First-principles data

Ge/Ti co-substituted Pca2₁ ZrO₂ (Ge on 6.25% of cation sites, Ti on 6.25% of cation sites), stress-free, one quasi-random Zr28Ge2Ti2O64 cell, uniform polarization reversal with the polar and spacer layers swapping roles by r²SCAN+rVV10 (remark: this method missed its lab check; the polar phase is strongly distorted; real films switch at far lower fields) => intrinsic coercive field from the maximum slope of the switching path, forward 2.6 MV/cm, theoretical intrinsic coercivity from the steepest slope of the polarization-reversal path, backward 3.2 MV/cm
layer-ordered wurtzite AlN with all dopants in every second basal plane (Mg on 25% and Zr on 25% of all cation sites), stress-free, Al24Mg12Zr12N48 cell, uniform polarization reversal through the layered hexagonal structure by DFT (PBEsol) (remark: the same calculation in r2SCAN+rVV10 missed its lab check; real films switch at far lower fields) => intrinsic coercive field from the maximum slope of the switching path, forward 8.1 MV/cm, theoretical intrinsic coercivity from the steepest slope of the polarization-reversal path, backward 8.2 MV/cm
GaN (wurtzite), Lu content 33.3% of cation sites, (0001) film at -1% biaxial strain, one quasi-random Ga32Lu16N48 cell, uniform polarization reversal through the layered hexagonal structure by DFT (r2SCAN) (remark: the same calculation in r2SCAN+rVV10 missed its lab check; real films switch at far lower fields) => intrinsic coercive field from the maximum slope of the switching path, forward 31.7 MV/cm, theoretical intrinsic coercivity from the steepest slope of the polarization-reversal path, backward 32.0 MV/cm
HfO₂:Sc (Pca2₁, 6.25% cation-site substitution, 1.56% of O sites vacant for charge balance), (001) film at -2% biaxial strain, one quasi-random Hf30Sc2O63 cell, uniform polarization reversal with oxygen crossing the cation planes, through Pbcm by DFT (PBEsol) (remark: the same calculation in r2SCAN+rVV10 missed its lab check; real films switch at far lower fields) => intrinsic coercive field from the maximum slope of the switching path, forward 21.1 MV/cm, theoretical intrinsic coercivity from the steepest slope of the polarization-reversal path, backward 22.5 MV/cm
ZrO₂:Sc (Pca2₁, 12.5% cation-site substitution, 3.12% of O sites vacant for charge balance), (001) film at +2% biaxial strain, one quasi-random Zr28Sc4O62 cell, uniform polarization reversal through the tetragonal structure by r²SCAN+rVV10 (remark: this method missed its lab check; the polar phase is strongly distorted; probably an upper bound; the tetragonal structure is distorted; real films switch at far lower fields) => intrinsic coercive field from the maximum slope of the switching path, forward 5.7 MV/cm, theoretical intrinsic coercivity from the steepest slope of the polarization-reversal path, backward 4.2 MV/cm
P-doped wurtzite Al₀.₇₅Sc₀.₂₅N (4.17% anion substitution), stress-free, one quasi-random Al36Sc12P2N46 cell, uniform polarization reversal through the layered hexagonal structure by DFT (r2SCAN) (remark: the same calculation in r2SCAN+rVV10 missed its lab check; real films switch at far lower fields) => intrinsic coercive field from the maximum slope of the switching path, forward 23.3 MV/cm, theoretical intrinsic coercivity from the steepest slope of the polarization-reversal path, backward 20.6 MV/cm
Mg/Ta co-substituted Pca2₁ Hf₀.₅Zr₀.₅O₂ (Mg on 6.25% of cation sites, Ta on 12.5% of cation sites), stress-free, one quasi-random Hf13Zr13Ta4Mg2O64 cell, uniform polarization reversal with oxygen crossing the cation planes, through Pbcm by DFT (PBEsol) (remark: the same calculation in r2SCAN+rVV10 missed its lab check; real films switch at far lower fields) => intrinsic coercive field from the maximum slope of the switching path, forward 16.3 MV/cm, theoretical intrinsic coercivity from the steepest slope of the polarization-reversal path, backward 17.7 MV/cm
ZrO₂:Er (Pca2₁, 6.25% cation-site substitution, 1.56% of O sites vacant for charge balance), (001) film at +2% biaxial strain, one quasi-random Zr30Er2O63 cell, uniform polarization reversal with the polar and spacer layers swapping roles by DFT (PBEsol) (remark: the same calculation in r2SCAN+rVV10 missed its lab check; probably an upper bound; real films switch at far lower fields) => intrinsic coercive field from the maximum slope of the switching path, forward 26.7 MV/cm, theoretical intrinsic coercivity from the steepest slope of the polarization-reversal path, backward 24.0 MV/cm
Ti-doped polar orthorhombic Hf₀.₅Zr₀.₅O₂ (Pca2₁) with Ti on 12.5% of cation sites, (001) film at -2% biaxial strain, one quasi-random Hf14Zr14Ti4O64 cell, uniform polarization reversal with the polar and spacer layers swapping roles by DFT (LDA) (remark: the same calculation in r2SCAN+rVV10 missed its lab check; real films switch at far lower fields) => intrinsic coercive field from the maximum slope of the switching path, forward 15.8 MV/cm, theoretical intrinsic coercivity from the steepest slope of the polarization-reversal path, backward 15.3 MV/cm
ZrO₂:In (Pca2₁, 6.25% cation-site substitution, 1.56% of O sites vacant for charge balance), (111) film at +2% biaxial strain, one quasi-random Zr30In2O63 cell, uniform polarization reversal with oxygen crossing the cation planes, through Pbcm by DFT (r2SCAN) (remark: the same calculation in r2SCAN+rVV10 missed its lab check; real films switch at far lower fields) => intrinsic coercive field from the maximum slope of the switching path, forward 15.8 MV/cm, theoretical intrinsic coercivity from the steepest slope of the polarization-reversal path, backward 16.6 MV/cm
Al/W co-substituted Pca2₁ Hf₀.₅Zr₀.₅O₂ (Al on 6.25% of cation sites, W on 3.12% of cation sites), stress-free, one quasi-random Zr15Hf14Al2WO64 cell, uniform polarization reversal through the tetragonal structure by DFT (PBEsol) (remark: the same calculation in r2SCAN+rVV10 missed its lab check; the tetragonal structure is distorted; real films switch at far lower fields) => intrinsic coercive field from the maximum slope of the switching path, forward 7.3 MV/cm, theoretical intrinsic coercivity from the steepest slope of the polarization-reversal path, backward 9.6 MV/cm
Hf₀.₅Zr₀.₅O₂:Ca (Pca2₁, 6.25% cation-site substitution, 3.12% of O sites vacant for charge balance), (111) film at 0% biaxial strain, one quasi-random Hf15Zr15Ca2O62 cell, uniform polarization reversal through the tetragonal structure by DFT (r2SCAN) (remark: the same calculation in r2SCAN+rVV10 missed its lab check; the tetragonal structure is distorted; real films switch at far lower fields) => intrinsic coercive field from the maximum slope of the switching path, forward 12.0 MV/cm, theoretical intrinsic coercivity from the steepest slope of the polarization-reversal path, backward 7.4 MV/cm
HfO₂:Gd (Pca2₁, 12.5% cation-site substitution, 3.12% of O sites vacant for charge balance), (111) film at 0% biaxial strain, one quasi-random Hf28Gd4O62 cell, uniform polarization reversal with oxygen crossing the cation planes, through Pbcm by DFT (LDA) (remark: the same calculation in r2SCAN+rVV10 missed its lab check; real films switch at far lower fields) => intrinsic coercive field from the maximum slope of the switching path, forward 24.0 MV/cm, theoretical intrinsic coercivity from the steepest slope of the polarization-reversal path, backward 28.9 MV/cm
Ce-doped polar orthorhombic ZrO₂ (Pca2₁) with Ce on 6.25% of cation sites, (001) film at +3% biaxial strain, one quasi-random Zr30Ce2O64 cell, uniform polarization reversal with oxygen crossing the cation planes, through Pbcm by DFT (LDA) (remark: the same calculation in r2SCAN+rVV10 missed its lab check; real films switch at far lower fields) => intrinsic coercive field from the maximum slope of the switching path, forward 12.5 MV/cm, theoretical intrinsic coercivity from the steepest slope of the polarization-reversal path, backward 12.4 MV/cm
Hf₀.₇₅Zr₀.₂₅O₂:Mg (Pca2₁, 6.25% cation-site substitution, 3.12% of O sites vacant for charge balance), stress-free, one quasi-random Hf23Zr7Mg2O62 cell, uniform polarization reversal with the polar and spacer layers swapping roles by DFT (r2SCAN) (remark: the same calculation in r2SCAN+rVV10 missed its lab check; real films switch at far lower fields) => intrinsic coercive field from the maximum slope of the switching path, forward 12.3 MV/cm, theoretical intrinsic coercivity from the steepest slope of the polarization-reversal path, backward 6.9 MV/cm
Ca/W co-substituted Pca2₁ HfO₂ (Ca on 3.12% of cation sites, W on 3.12% of cation sites), stress-free, one quasi-random Hf30CaWO64 cell, uniform polarization reversal with oxygen crossing the cation planes, through Pbcm by DFT (LDA) (remark: the same calculation in r2SCAN+rVV10 missed its lab check; real films switch at far lower fields) => intrinsic coercive field from the maximum slope of the switching path, forward 19.8 MV/cm, theoretical intrinsic coercivity from the steepest slope of the polarization-reversal path, backward 21.4 MV/cm
Hf₀.₅Zr₀.₅O₂:Ba (Pca2₁, 3.12% cation-site substitution, 1.56% of O sites vacant for charge balance), (111) film at 0% biaxial strain, one quasi-random Zr16Hf15BaO63 cell, uniform polarization reversal with oxygen crossing the cation planes, through Pbcm by r²SCAN+rVV10 (remark: this method missed its lab check; real films switch at far lower fields) => intrinsic coercive field from the maximum slope of the switching path, forward 17.1 MV/cm, theoretical intrinsic coercivity from the steepest slope of the polarization-reversal path, backward 16.0 MV/cm
ZrO₂:Eu (Pca2₁, 6.25% cation-site substitution, 1.56% of O sites vacant for charge balance), stress-free, one quasi-random Zr30Eu2O63 cell, uniform polarization reversal through the tetragonal structure by DFT (PBEsol) (remark: the same calculation in r2SCAN+rVV10 missed its lab check; real films switch at far lower fields) => intrinsic coercive field from the maximum slope of the switching path, forward 7.0 MV/cm, theoretical intrinsic coercivity from the steepest slope of the polarization-reversal path, backward 5.4 MV/cm
Ce-doped polar orthorhombic ZrO₂ (Pca2₁) with Ce on 12.5% of cation sites, (111) film at +2% biaxial strain, one quasi-random Zr28Ce4O64 cell, uniform polarization reversal through the tetragonal structure by DFT (LDA) (remark: the same calculation in r2SCAN+rVV10 missed its lab check; probably an upper bound; real films switch at far lower fields) => intrinsic coercive field from the maximum slope of the switching path, forward 4.3 MV/cm, theoretical intrinsic coercivity from the steepest slope of the polarization-reversal path, backward 4.9 MV/cm
ZrO₂:La (Pca2₁, 6.25% cation-site substitution, 1.56% of O sites vacant for charge balance), (111) film at 0% biaxial strain, one quasi-random Zr30La2O63 cell, uniform polarization reversal with oxygen crossing the cation planes, through Pbcm by DFT (r2SCAN) (remark: the same calculation in r2SCAN+rVV10 missed its lab check; real films switch at far lower fields) => intrinsic coercive field from the maximum slope of the switching path, forward 15.2 MV/cm, theoretical intrinsic coercivity from the steepest slope of the polarization-reversal path, backward 14.5 MV/cm
wurtzite Zn0.67Mg0.33O with Se on 8.33% of the anion sites, stress-free, one quasi-random Zn32Mg16O44Se4 cell, uniform polarization reversal through the layered hexagonal structure by DFT (r2SCAN) (remark: the same calculation in r2SCAN+rVV10 missed its lab check; real films switch at far lower fields) => intrinsic coercive field from the maximum slope of the switching path, forward 22.4 MV/cm, theoretical intrinsic coercivity from the steepest slope of the polarization-reversal path, backward 19.7 MV/cm
ZrO₂:Nd (Pca2₁, 6.25% cation-site substitution, 1.56% of O sites vacant for charge balance), (111) film at +2% biaxial strain, one quasi-random Zr30Nd2O63 cell, uniform polarization reversal with oxygen crossing the cation planes, through Pbcm by DFT (r2SCAN) (remark: the same calculation in r2SCAN+rVV10 missed its lab check; real films switch at far lower fields) => intrinsic coercive field from the maximum slope of the switching path, forward 16.4 MV/cm, theoretical intrinsic coercivity from the steepest slope of the polarization-reversal path, backward 15.3 MV/cm
polar orthorhombic (Pca21) HfO2 with Y on 6.25% of the cation sites and Ta on 6.25% of the cation sites, (001) film at +2% biaxial strain, one quasi-random Hf28Y2Ta2O64 cell, uniform polarization reversal with oxygen crossing the cation planes, through Pbcm by DFT (LDA) (remark: the same calculation in r2SCAN+rVV10 missed its lab check; real films switch at far lower fields) => intrinsic coercive field from the maximum slope of the switching path, forward 16.7 MV/cm, theoretical intrinsic coercivity from the steepest slope of the polarization-reversal path, backward 17.0 MV/cm
Hf₀.₇₅Zr₀.₂₅O₂:Y (Pca2₁, 12.5% cation-site substitution, 3.12% of O sites vacant for charge balance), stress-free, one quasi-random Hf21Zr7Y4O62 cell, uniform polarization reversal through the tetragonal structure by DFT (PBEsol) (remark: the same calculation in r2SCAN+rVV10 missed its lab check; real films switch at far lower fields) => intrinsic coercive field from the maximum slope of the switching path, forward 7.6 MV/cm, theoretical intrinsic coercivity from the steepest slope of the polarization-reversal path, backward 3.3 MV/cm